Calculated properties

At the DFT (r2SCAN) level, heavily indium-doped ZnO (P63mc, 6.25% of the zinc replaced, 2.6×10²¹ dopant atoms/cm³) (periodic dopants in the neutral charge state, lattice vectors of the r2SCAN-relaxed undoped host, spin-orbit effects omitted) (remark: the same calculation in HSE06 missed its lab check) shows a calculated doped-minus-undoped band gap difference using the host-like band edges of -0.300 eV.